Sn2FeNbO6 (space group P4/mmm, #123)
functional: MACE-MPA-0 (machine-learned potential)
remark: without LO-TO splitting
top zone-centre optical mode: 624 cm^-1

CaPb2Zr3O9 (space group Amm2), +2% uniaxial strain along [010]
functional: PBEsol
cell length a: 12.24 angstrom
b lattice parameter: 5.935 angstrom
length of lattice vector c: 5.949 angstrom
theoretical density: 6.702 g/cm3
mean distance to the closest neighbouring atom: 2.084 angstrom
smallest first-neighbour distance of lead: 2.324 angstrom